{"formula": "zinc blende indium monophosphide", "sg": "F-43m", "case": "O substitutional on P complexed with a Si substitutional on In (O_P–Si_In), charge 0, Cs symmetry, local vibrational mode: the 8th highest of 8, in a phonon gap", "xc": "DFT (r2SCAN)", "angle of the motion from a ⟨110⟩ direction (for the defect's Si) [degrees]": 10}